1. orthorhombic SnPtO$_4$ (tin platinum oxide) [Cmmm, orthorhombic]: r²SCAN0 (remark: doubtful) calculated band gap 2.47 eV
2. Mg3HgTe4 [P-43m], at 2 GPa: hybrid DFT (HSE06) calculated band gap 2.06 eV
3. monoclinic Ag$_2$In$_2$SeS$_3$ [C2, monoclinic]: HSE12 calculated band gap 1.73 eV
4. triclinic K$_3$H$_3$Br$_2$ClI$_3$ [P1, triclinic]: PBE0 calculated band gap 5.60 eV
5. rhombohedral ordered Ga$_{0.625}$Al$_{0.375}$P [R3m, rhombohedral]: DD-RSH-CAM calculated band gap 2.17 eV
6. CdPdAu6 [I4/mmm]: HSEsol calculated band gap 0.00 eV
7. cubic mercury peroxide (HgO$_2$) [Pa$\bar{3}$, cubic]: WC calculated band gap 0.00 eV
8. hexagonal vanadium disilicide, +2.4% uniaxial strain along [11-20]: hybrid DFT (HSE06) calculated band gap 0.00 eV; vs experiment: unstrained VSi2 (P6222): band gap = 0 eV (a metal, no gap)
9. rhombohedral K$_2$NaAg$_3$Sb$_2$ (potassium sodium silver antimonide) [R$\bar{3}$m, rhombohedral]: r²SCAN-L calculated band gap 1.20 eV
10. monoclinic In$_4$SnO$_8$ (indium tin oxide) [C2/m, monoclinic], -1.6% uniaxial strain along [001]: DFT (PBEsol) calculated band gap 1.11 eV
11. orthorhombic ordered Ga$_{0.125}$Al$_{0.875}$N [Cmmm, orthorhombic]: hybrid DFT (HSE06) calculated band gap 4.90 eV
12. monoclinic MgLa$_2$TiO$_6$ (magnesium lanthanum titanium oxide) [C2/m, monoclinic]: hybrid DFT (HSE06) calculated band gap 5.04 eV
13. monoclinic silica (SiO$_2$) [Cc, monoclinic]: r²SCAN+D4 calculated band gap 6.41 eV; vs experiment: SiO2 (amorphous, fused silica): band gap = 9.0 eV (298 K)
14. cubic cadmium sulfide [F$\bar{4}$3m, cubic]: HSEsol calculated band gap 1.96 eV; vs experiment: band gap = 2.5 eV (cubic, 298 K)
15. orthorhombic CN [Pnnm, orthorhombic]: HISS calculated band gap 6.12 eV
16. tetragonal intermetallic AuGa [I4$_1$/amd, tetragonal]: DFT (r2SCAN) calculated band gap 0.00 eV; vs experiment: AuGa (B31): band gap = 0 eV (a metal, no gap)
17. orthorhombic sodium hydrogen selenide (NaHSe) [Amm2, orthorhombic]: hybrid DFT (HSE06) calculated band gap 2.90 eV
18. cubic Zn$_3$Ge (zinc germanide) [Pm$\bar{3}$m, cubic]: r²SCAN+D3(BJ)+SOC calculated band gap 0.00 eV
19. orthorhombic ThTeF$_2$ [Pmmn, orthorhombic], -2.4% uniaxial strain along [001]: DFT (PBEsol) calculated band gap 1.28 eV
20. ScInO3 [Pna21]: hybrid DFT (HSE06) calculated band gap 4.26 eV
21. monoclinic NaSr$_2$LaS$_4$ (sodium strontium lanthanum sulfide) [P2/m, monoclinic]: RS-DDH+SOC calculated band gap 3.13 eV
22. tetragonal IrNiSi (iridium nickel silicide) [P4$_2$/mmc, tetragonal]: GAM calculated band gap 0.00 eV
23. orthorhombic intermetallic ScZrNi$_2$ [Cmmm, orthorhombic]: WC calculated band gap 0.00 eV
24. TlPF6 [R-3m], -0.8% biaxial strain in the (0001) plane: DFT (LDA) calculated band gap 5.79 eV
25. rhombohedral ordered Si$_{0.5}$Ge$_{0.25}$Sn$_{0.25}$ [R3m, rhombohedral]: r²SCAN+rVV10 (remark: doubtful: the gap is so narrow that the bands may be crossed or inverted) calculated band gap 0.13 eV
26. Cs2PoBrCl5 [I4mm]: hybrid DFT (HSE06) calculated band gap 3.89 eV
27. trigonal ordered Hf$_{0.2}$Zr$_{0.8}$Se$_2$ [P$\bar{3}$m1, trigonal], +3% uniaxial strain along [11-20], other dimensions held: hybrid DFT (HSE06) calculated band gap 1.05 eV
28. trigonal CsRbLiInH$_6$ [P3m1, trigonal], +1.6% biaxial strain in the (0001) plane, other dimensions held: HISS+SOC calculated band gap 2.92 eV
29. tetragonal LaPtGe$_3$ (lanthanum platinum germanide) [I4mm, tetragonal], +3% uniaxial strain along [001], other dimensions held: HSE12s calculated band gap 0.00 eV
30. Ca5Cu [P4/mmm]: DFT (PBEsol) calculated band gap 0.00 eV
31. tetragonal intermetallic Ca$_4$La$_4$IrRu [I4/mmm, tetragonal], +1% biaxial strain in the (001) plane, other dimensions held: DFT (r2SCAN) calculated band gap 0.00 eV
32. orthorhombic ScCoIr$_2$B$_2$ (scandium cobalt iridium boride) [Cccm, orthorhombic], +2% biaxial strain in the (010) plane: DFT (PBEsol) calculated band gap 0.00 eV